crystal & symmetry & case & method & mean transverse strain [%] \\
\hline
CsK$_{4}$CuO$_{2}$Se & P4/mmm & -0.75% uniaxial strain along [001] & r2SCAN & 0.194 \\